Computed values

* amorphous indium gallium zinc oxide with an atomic ratio of In:Ga:Zn = 1:4:1, Ga atom (bonded to 4 O; 3.45 Å from the defect) at an O vacancy (charge +2; the missing O was bonded to 2 Ga and 1 Zn; nearest metals Ga at 2.3 Å, Zn at 2.4 Å, Ga at 2.6 Å, Ga at 3.5 Å and Ga at 3.6 Å): r²SCAN (remark: such values missed their lab check; a learned potential made the glass) quadrupole coupling C_Q of ⁷¹Ga -20.0 MHz, field-gradient asymmetry η 0.89
* amorphous gallium-zinc oxide (2:1 Ga:Zn), Ga atom (bonded to 4 O; 3.16 Å from the defect) at interstitial H (charge -1; as a hydroxyl; nearest metals Zn at 2.3 Å, Ga at 2.4 Å, Zn at 2.9 Å, Ga at 2.9 Å and Ga at 3.1 Å): r²SCAN (remark: such values missed their lab check; a learned potential made the glass; metals trap two of the electrons; includes a lasting rearrangement of the glass) quadrupole coupling C_Q of ⁷¹Ga -11.2 MHz, field-gradient asymmetry η 0.26
* amorphous indium-gallium oxide (1:5 In:Ga), Ga atom (with a share of the trapped electrons; neighbours O at 1.88, 1.88 and 1.93 Å; nearest metal Ga at 2.47 Å; 1.5 Å from the defect) at an O vacancy with one H 2.8 Å away (charge -1; as H on metal; the missing O was bonded to 3 Ga; the metals nearest to the vacant site are Ga at 1.5 Å, Ga at 1.7 Å, Ga at 2.2 Å, Ga at 3.2 Å and Ga at 3.3 Å): LAK on r²SCAN geometries (remark: such values missed their lab check; a learned potential made the glass; metals trap two of the electrons, and in HSE06 such forms are almost never as stable as charge +1) quadrupole coupling C_Q of ⁷¹Ga -18.8 MHz, field-gradient asymmetry η 0.71
* amorphous indium-gallium oxide (1:2 In:Ga), Ga atom (bonded to 4 O at 1.84 to 1.87 Å), defect-free, quenched sample 7: r²SCAN with semicore states (remark: such values missed their lab check; a learned potential made the glass) quadrupole coupling C_Q of ⁷¹Ga 13.3 MHz
* amorphous gallium-zinc oxide (5:1 Ga:Zn), Ga atom (bonded to 5 O; 2.58 Å from the defect) at interstitial H (charge -1; as a hydroxyl; nearest metals Ga at 2.4 Å, Zn at 2.5 Å, Zn at 2.5 Å, Ga at 2.6 Å and Ga at 2.7 Å): LAK on r²SCAN geometries (remark: such values missed their lab check; a learned potential made the glass; metals trap two of the electrons; includes a lasting rearrangement of the glass) quadrupole coupling C_Q of ⁷¹Ga -11.3 MHz
* Ga₂O₃ in the amorphous phase, Ga atom (bonded to 6 O at 1.89 to 2.25 Å), defect-free, quenched sample 7: r²SCAN with semicore states (remark: such values missed their lab check; a learned potential made the glass) quadrupole coupling C_Q of ⁷¹Ga -18.8 MHz